compound & space group & system & functional & heat of solution of cadmium on the hafnium sublattice [eV] & enthalpy of solution of Cd substituting for Hf at the solubility limit [eV] & volume change per Cd atom substituting for Hf [Å^3] \\
\hline
HfTiN2 & R-3m & dilute Cd solute & DFT-r2SCAN & 2.67 & 2.67 & 2.3 \\